a-Ta0.5Nb0.35La0.15O2.35 / r2SCAN+rVV10 (remark: a learned potential made the glass) / 300 K min. thermal conductivity (Cahill-Pohl) 0.75 W/(m·K) / high-temperature limit of the Cahill-Pohl minimum thermal conductivity 0.81 W/(m·K) / longitudinal elastic wave speed 4.07 km s⁻¹ / shear sound velocity 2.23 km s⁻¹
amorphous Si58C19H16O7 at 2.292 g/cm³ / r2SCAN+rVV10 (remark: a learned potential made the glass) / 300 K min. thermal conductivity (Cahill-Pohl) 1.3 W/(m·K) / high-temperature limit of the Cahill-Pohl minimum thermal conductivity 1.6 W/(m·K) / longitudinal elastic wave speed 7.61 km s⁻¹ / shear sound velocity 4.62 km s⁻¹
a-Te-Se-Ge (30 at.% Se and 10 at.% Ge, balance Te) / r2SCAN+rVV10 (remark: a learned potential made the glass; its conductivities tend to be high) / 300 K min. thermal conductivity (Cahill-Pohl) 0.23 W/(m·K) / high-temperature limit of the Cahill-Pohl minimum thermal conductivity 0.23 W/(m·K) / longitudinal elastic wave speed 2.14 km s⁻¹ / shear sound velocity 1.15 km s⁻¹
amorphous silicon oxynitride (N/(N+O) = 0.4) / r2SCAN+rVV10 (remark: a learned potential made the glass) / 300 K min. thermal conductivity (Cahill-Pohl) 1.4 W/(m·K) / high-temperature limit of the Cahill-Pohl minimum thermal conductivity 1.8 W/(m·K) / longitudinal elastic wave speed 8.04 km s⁻¹ / shear sound velocity 4.76 km s⁻¹
a-Si0.52La0.35Al0.13O1.76 / r2SCAN+rVV10 (remark: a learned potential made the glass) / 300 K min. thermal conductivity (Cahill-Pohl) 0.91 W/(m·K) / high-temperature limit of the Cahill-Pohl minimum thermal conductivity 1.0 W/(m·K) / longitudinal elastic wave speed 5.09 km s⁻¹ / shear sound velocity 2.72 km s⁻¹
a-Ti0.49Ta0.23Ge0.2Nb0.08O2.16 / r2SCAN+rVV10 (remark: a learned potential made the glass) / 300 K min. thermal conductivity (Cahill-Pohl) 0.93 W/(m·K) / high-temperature limit of the Cahill-Pohl minimum thermal conductivity 1.0 W/(m·K) / longitudinal elastic wave speed 4.90 km s⁻¹ / shear sound velocity 2.71 km s⁻¹
amorphous hafnium aluminum oxynitride (Al/(Hf+Al) = 0.36, N/(N+O) = 0.21) / r2SCAN+rVV10 (remark: a learned potential made the glass) / 300 K min. thermal conductivity (Cahill-Pohl) 1.0 W/(m·K) / high-temperature limit of the Cahill-Pohl minimum thermal conductivity 1.2 W/(m·K) / longitudinal elastic wave speed 5.32 km s⁻¹ / shear sound velocity 2.76 km s⁻¹
a-Se-Si (10 at.% Si, balance Se) / r2SCAN+rVV10 (remark: a learned potential made the glass; its conductivities tend to be high) / 300 K min. thermal conductivity (Cahill-Pohl) 0.23 W/(m·K) / high-temperature limit of the Cahill-Pohl minimum thermal conductivity 0.24 W/(m·K) / longitudinal elastic wave speed 2.03 km s⁻¹ / shear sound velocity 1.08 km s⁻¹